Computed values

Crystal, Symmetry, Case, Theory, Result
SrIr3B2, "P6/mmm, #191", lattice parameters set to BaIr3B2 values, GGA-PBEsol, "⟨dNN⟩ 2.333 Å; ⟨dNN⟩ (Sr site, 20-fold coordination) 3.225 Å"
K2AcSbTe4, "P2/m, #10", -, GGA-PBEsol, volume 37.6 Å^3/atom